{"compound": "tetragonal Mg3 Pd2 Rh1", "space_group": "P4/mmm, #123", "method": "r²SCAN", "colour CIELAB (L*)": 83, "colour CIELAB (a*)": 2, "colour CIELAB (b*)": 8, "colour CIELAB (C*)": 8}